Q: What does r2SCAN+rVV10 give for Na2Bi2HfTi2O10 (P21/c)?
A: The smallest separation ΔE$_{min}$ to the next band for near-edge hole states is 0.00 eV, the smallest principal effective mass of holes is 3.16 m_0, the abs(E$_{v}$↑ − E$_{v}$↓) is 0.00 eV and the energy separation between the highest and second-highest valence bands at the VBM k-point is 0.13 eV.

Q: What does r2SCAN+rVV10 give for TiBiLiO$_{4}$ (P2/c)?
A: The smallest separation ΔE$_{min}$ to the next band for near-edge hole states is 0.00 eV, the smallest principal effective mass of holes is 0.86 m_0, the abs(E$_{v}$↑ − E$_{v}$↓) is 0.00 eV and the energy separation between the highest and second-highest valence bands at the VBM k-point is 0.00 eV.